Au9Sn (C2/m) by GAM -> density of states within about 0.2 eV of the Fermi level 0.292 states/eV per atom